AgLaO2 in R-3m, rhombohedral | RPA@r2SCAN | E_f: -2.29 eV per atom
InGa4Al2P7 in R3m | LDA (remark: doubtful: it includes the strain energy of another functional's geometry) | E_f: -0.41 eV per atom
Co5Ru4 in I4/mmm | MS-B86bl (remark: doubtful: it includes the strain energy of another functional's geometry) | E_f: 0.18 eV per atom
ZrSnSe4 in Imm2, orthorhombic | optPBE-vdW | E_f: -0.85 eV per atom
Cu2InBO4 in I-4, tetragonal | PBEsol | E_f: -1.28 eV per atom
C6H14Fe2N4O4S2 in P-1, triclinic | rVV10 | E_f: -0.29 eV per atom
Ag2TiSe3 in Cmc21, orthorhombic | PBEsol | E_f: -0.48 eV per atom
SrCaPb4O10 in P1, triclinic | WC (remark: doubtful: it includes the strain energy of another functional's geometry) | E_f: -1.42 eV per atom
La3Pd4Ag4 in Immm, orthorhombic | PBEsol | E_f: -0.48 eV per atom
Hf2TiPd4P4 in Pm, monoclinic | OFR2 (remark: doubtful: it includes the strain energy of another functional's geometry) | E_f: -0.93 eV per atom
Fe8Co4PbGe3 in P-43m | PBEsol | E_f: -0.03 eV per atom
Ti3Ir2NiIn2Si in Ama2 | SevenNet-0 (machine-learned potential) | E_f: -0.59 eV per atom
IrPtNi2Al4 in I4mm, tetragonal | HSE06 | E_f: -0.91 eV per atom
Cd7Cu in Fmmm, orthorhombic | PET-OMat-S (machine-learned potential) | E_f: 0.05 eV per atom
Ti8AgPdZn2 in I4/mmm | LDA (remark: doubtful: it includes the strain energy of another functional's geometry) | E_f: -0.20 eV per atom
BaMo2O5 in C2/m, monoclinic | PBEsol | E_f: -2.32 eV per atom
MgLaAgGa2 in I-4m2, tetragonal | r2SCAN | E_f: -0.52 eV per atom
Fe2Rh5Pt in I4/mmm | PET-OMat-S (machine-learned potential) | E_f: -0.07 eV per atom
Ir2P5O12 in C2/m, monoclinic | PBEsol | E_f: -1.25 eV per atom
Cd2SnGeAs2Sb2 in P1, triclinic | SCAN (remark: doubtful: it includes the strain energy of another functional's geometry) | E_f: -0.06 eV per atom
CaY3Al8 in R3m | AM05 (remark: doubtful: it includes the strain energy of another functional's geometry) | E_f: -0.49 eV per atom
In2Ga3As2Sb3 in R3m, rhombohedral | PET-MAD-S 1.6 (machine-learned potential) | E_f: -0.27 eV per atom
La2GdAg in I4/mmm, tetragonal | PET-OMat-S (machine-learned potential) | E_f: -0.14 eV per atom
Nb2Sn3Se10 in C2/m, monoclinic | r2SCAN+D3(BJ) | E_f: -0.61 eV per atom